Calculated properties

formula; symmetry; case; theory; remark; B0 [GPa]
ZnCoO2; Pmmm, no. 47; -; PET-OMat-S (machine-learned potential); doubtful; 163
Y4IrO3; Cmmm, no. 65; -; SevenNet-0 (machine-learned potential); -; 133
RbCoO2; P6_3/mmc, no. 194; -; LDA+U; -; 158
HfPt2S3Se3; P3m1, no. 156; -; PET-MAD-S 1.6+D3(BJ) (machine-learned potential); -; 45
TiCo4Pt; F-43m, no. 216; -; PBEsol; -; 229
Pd2NiIn; P4/mmm, no. 123; lattice parameters set to Pd2AuIn values; HSE06; -; 92
Cu2CdSiSSe3; Cm, no. 8; -; PBEsol; -; 73
Rh7Ag; Fm-3m, no. 225; -; HSE06; -; 256